First-principles data

| Formula | System | Functional | Remark | Result |
|---|---|---|---|---|
| α-cristobalite SiO$_2$(101) slab with single (Q3) silanols at a coverage of 4.9 nm⁻² | O atom (in C9H17HfN2O3; bonded to H and O; donating an H bond to O) of the adsorbed product of the step O-Hf(C5H5)(NMe2)2* + O3 → O-Hf(C5H5)(NMe2)(NMeCH2-OOOH)* (earlier: HfCp(NMe2)3 binds at O-H and loses NMe2 as HNMe2), surface concentration Γ = 0.61 nm⁻² | r²SCAN ΔSCF on r²SCAN+rVV10 geometries | not checked against measurements; the product may have lower forms; less sure, as electrons probably drifted into a level that the hole pulls down | core-level O 1s binding-energy shift (relative to O bonded to O in gaseous O3) -2.64 eV; final-state (screening) part of the O 1s shift (relative to O bonded to O in gaseous O3) -1.45 eV |
| clean monoclinic HfO$_2$(001) surface | O atom (in OH; bonded to H, and to 2 Hf of the surface) of reacted acetic acid (split into C2H3O (on Hf and O) and OH (on Hf)), surface concentration Γ = 0.95 nm⁻² | HSE06 ΔSCF on r²SCAN+rVV10 geometries | not checked against measurements; the surface is metastable, as it has a lower form; other products may be lower | core-level O 1s binding-energy shift (relative to O bonded to H and C in gaseous AcOH) -3.03 eV |